Computed values

Compound  Space group  System  Functional  Remark  Result
ZrSnO4  I41md  -  rigid-ion Morse (force field)  -  volume 12.4 Å^3/atom
Cr2WPt  Ama2  -  SevenNet-0 (machine-learned potential)  -  volume 14.0 Å^3/atom
cubic W6PtAl  Pm-3  -  PET-OMat-S (machine-learned potential)  -  ΔH_f -0.04 eV/atom
orthorhombic BaInP  Pnma  (100) facet, t_film = 3.8 Å  DFT-PBEsol  -  electron affinity 2.74 eV
TiTaSi  P31m  Ge substituting for Si (6-fold site), 1 in 9  optB86b-vdW  doubtful: the average over energy may be far from the value at the Fermi level itself, and can even change the other way  DOS near E_F (about ±0.4 eV) 0.793 states/eV per atom
Rb2LiVCl6  R-3m  Cs substituting for Rb (site 1 of 2), 1 in 8  DFT-r2SCAN  -  a-axis lattice constant 7.065 Å; c-axis length 35.02 Å; ⟨d⟩ from the doped site to its 12 NNs 3.575 Å; volumetric strain based on volume per atom 0.877 %
cubic Sr3CaO4  Pm-3m  point defect N_O (next to 6 Sr), 1 of 16 replaced  r2SCAN+D4  -  calculated maximum gap around the Fermi energy 2.657 eV; calculated energy of the lowest unoccupied state relative to the highest occupied state 0.000 eV
orthorhombic Hf5ZrC3N3  Amm2  point defect S_N (next to 5 Hf and 1 Zr), 8.33% S doping  DFT-HSE06  -  DOS near E_F (about ±0.4 eV) 0.180 states/eV per atom
hexagonal Ta2CoAl3  P6_3/mmc  -  DFT-PBEsol  without LO-TO splitting  highest phonon wavenumber at q = 0 (without LO–TO splitting) 548 cm⁻¹
tetragonal Ir2ZnGa  P4/mmm  (110) facet, t_film = 10.6 Å  r2SCAN+SOC  -  electron work function 5.00 eV
tetragonal Ta2WMo3N4  P4mm  point defect C_N (site 2 of 4), 1 of 16 replaced  r2SCAN+rVV10  -  ΔE_sub 1.21 eV
trigonal In2CuAu3Sn3  P3m1  (11-20) facet, t_film = 9.2 Å  DFT-PBEsol  -  calculated E_gap 0.00 eV
orthorhombic K2PdF3Cl  Amm2  point defect In_Pd, 1 of 4 replaced  DFT-HSE06  -  ⟨d⟩ from the doped site to its 4 NNs 2.169 Å; volumetric strain based on volume per atom -0.300 %
tetragonal NaLiMnI4  I-4  -  DFT-r2SCAN  -  ΔH_f -1.28 eV/atom
orthorhombic La2Mn2Rh3B4  Fmmm  -  BEEF-vdW  -  net magnetic moment μ 0.28 μB/atom
hexagonal GaAl2C  P6_3/mmc  (10-10) facet, t_film = 13.2 Å  DFT (LDA)  -  electron work function 4.12 eV
tetragonal TiGaAl  I4_1/amd  (001) facet, t_film = 6.0 Å  SG4  -  calculated E_gap 0.00 eV
trigonal Ca2Ni3CuSi2  P3m1  -  HISS  -  DOS near E_F (about ±0.4 eV) 0.354 states/eV per atom
hexagonal BaRh6Si4  P-6m2  -  DFT-PBEsol  -  elastic stiffness constant C33 287.2 GPa; elastic stiffness constant C44 101.4 GPa; Poisson's ratio (Voigt–Reuss–Hill average) 0.303
hexagonal Ti6ZnBi  P-6m2  point defect V_Ti⁰ (site 1 of 2), 24-atom cell, μ_i = μ_i(pure element)  DFT-PBEsol  -  E_f 1.48 eV
orthorhombic Zr3Te2Se  Cmcm  -  HISS+SOC  -  DOS near E_F (about ±0.4 eV) 0.306 states/eV per atom; ΔE_mix vs. P63/mmc ZrTe and P63/mmc ZrSe 39.79 meV/atom
orthorhombic PbClBr  Pnma  point defect In_Pb, 1 of 8 replaced  PBEsol+SOC  -  total spin magnetic moment of the cell 0.997 μB; largest on-site spin moment 0.357 μB; maximum absolute local orbital moment 0.005 μB
monoclinic In5Sn2Bi4  P2/m  (100) facet, t_film = 8.3 Å  DFT-HSE06  -  calculated E_gap 0.00 eV
chalcopyrite ZnGeAs2  I-42d  point defect Ni_Ge, 1 of 8 replaced  DFT-PBEsol  -  calculated energy of the lowest unoccupied state relative to the highest occupied state 0.000 eV
rhombohedral Ca3La2  R-3m  point defect V_Ca⁰ (next to 9 Ca and 3 La), supercell of 35 atoms  OFR2  -  DOS near E_F (about ±0.4 eV) 1.392 states/eV per atom
orthorhombic CaCuAl  Pnma  (100) facet, t_film = 14.0 Å  DFT-r2SCAN  -  calculated E_gap 0.00 eV
monoclinic Ti2NbCo4Ag  P2/m  -  DFT-r2SCAN  doubtful  volume 13.5 Å^3/atom
triclinic Ca2Au4SO7  P1  closely spaced impurity pair  HISS  -  calculated maximum gap around the Fermi energy 3.055 eV; calculated energy of the lowest unoccupied state relative to the highest occupied state 3.055 eV
monoclinic Cs2SrSn2Se4  C2/m  -  DD-r2SCANH  -  calculated maximum gap around the Fermi energy 1.707 eV; calculated energy of the lowest unoccupied state relative to the highest occupied state 1.707 eV
cubic NbPdCu4  F-43m  point defect V_Pd⁰, supercell of 24 atoms  DFT-HSE06  -  DOS near E_F (about ±0.4 eV) 0.437 states/eV per atom
hexagonal Ag3Al  P-6m2  (11-20) facet, t_film = 4.3 Å  DFT-PBEsol  doubtful  DOS near E_F (about ±0.2 eV) 0.522 states/eV per atom
cubic Mn2FeSn  F-43m  (110) facet, t_film = 6.3 Å  DFT-PBEsol  -  DOS near E_F (about ±0.2 eV) 1.029 states/eV per atom; spin polarization around the Fermi energy 2.91 %; largest on-site spin moment 3.360 μB